We ran hybrid DFT (HSE06) on hafnium oxide phosphate [Cmce, orthorhombic] and found that its calculated band-gap energy is 6.74 eV.

We ran r2SCAN+rVV10 on a Cs2SnTe4(101) slab [Pnma, orthorhombic] and found that its ionization potential (IP) is 4.23 eV.